DFT results

When tetragonal Ru9Ta2W (P4/mmm) is calculated with DFT-PBEsol, the energy of formation is -0.13 eV per atom.
When tetragonal NbO4Sc (P-4m2) (15 GPa) is calculated with PET-OMAD-S (machine-learned potential), the volume is 9.7 Å³ per atom.
We ran DFT-PBEsol on monoclinic Au3In2Pd2Sb3 (P2/m) and found that its energy of formation is -0.13 eV per atom.
We ran SevenNet-l3i5 (machine-learned potential) on CsInSn2O6 (P4/mmm) and found that its volume is 14.1 Å³ per atom.
When trigonal ReS2Se2W (P3m1) is calculated with PBE+D3(BJ), the volume is 18.3 Å³ per atom.
When Sb2V2P3Cl3 (Pmm2) (at 1.5 GPa) is calculated with DFT-PBEsol, the longest distance from Sb to its first shell of neighbours is 2.686 Å and the change in volume is -3.603 %.
When monoclinic Ge2In2O7 (+2% uniaxial deformation along [010], cell otherwise fixed) is calculated with DFT-PBEsol, the mean distance to the nearest neighbour is 1.832 Å, the shortest distance from In to its first shell of neighbours is 2.147 Å and the longest distance from In to its first shell of neighbours is 2.216 Å.
We ran DFT-PBE on orthorhombic Pt3SbSnZn3 (Pmm2) (+1.5% equibiaxial strain in (100)) and found that its longest distance from Sb to its first shell of neighbours is 3.122 Å and its strain normal to the (100) plane is -2.235 %.